Calculated properties

When monoclinic Na2 O4 W1 (C2/c) is calculated with r2SCAN, the density is 4.89 g/cm³, the energy above competing phases is 39 meV/atom and the cohesive energy is 5.37 eV/atom.
We ran r2SCAN+rVV10 on rhombohedral Cl1 N1 Sr2 (R-3m) and found that its density is 4.11 g/cm³, its energy above competing phases is -100 meV/atom and its cohesive energy is 4.25 eV/atom.
We ran r2SCAN+rVV10 on zircon-type HoVO4 and found that its density is 5.97 g/cm³ and its energy above competing phases is -188 meV/atom.
We ran r2SCAN+rVV10 on monoclinic Na4 P2 S6 (C2/m) and found that its density is 2.17 g/cm³, its energy above competing phases is -46 meV/atom and its cohesive energy is 3.52 eV/atom.
We ran r2SCAN on monoclinic Ge1 N8 Si5 (Cc) and found that its density is 3.59 g/cm³, its energy above competing phases is 4 meV/atom and its cohesive energy is 5.76 eV/atom.
We ran r2SCAN on orthorhombic Ag2 O11 Te4 (Pmmn) and found that its density is 6.16 g/cm³, its energy above competing phases is 56 meV/atom and its cohesive energy is 3.54 eV/atom.
We ran r2SCAN+U on rhombohedral Fe1 Mn1 O24 P6 Rh1 Sb2 (R3) and found that its density is 3.88 g/cm³ and its energy above competing phases is 10 meV/atom.
When monoclinic B5 Ba10 Cu1 N12 (C2/m) is calculated with r2SCAN, the density is 4.94 g/cm³, the energy above competing phases is 25 meV/atom and the cohesive energy is 5.09 eV/atom.